crystal, space group, method, net moment [μB/atom]
AlBaIO2, "C2221, #20", r2SCAN+rVV10, 0.00
NSeU, "P4/nmm, #129", r2SCAN, 0.33
FO2Sb, "Pnma, #62", r2SCAN, 0.00
MoN4Si2, "P63/mmc, #194", r2SCAN+D4, 0.00